r2SCAN+rVV10 predicts that Ga₂AlN₃ in Imm2 has a K0 of 204 GPa.

r2SCAN meta-GGA gives BaSi2O5 in Pnma a K0 of 58 GPa.

r2SCAN meta-GGA predicts that GdYFe₂O₆ in Pmc2₁ has a K0 of 192 GPa.

r2SCAN+rVV10 gives TiTeS in P3̄m1 a K0 of 36 GPa.